{"formula": "hexagonal Ta4AuGaC2", "sg": "P-6m2, hexagonal", "xc": "r2SCAN meta-GGA", "real part of the dielectric function at 633 nm": -0.28, "imaginary part of the dielectric function at 633 nm": 22}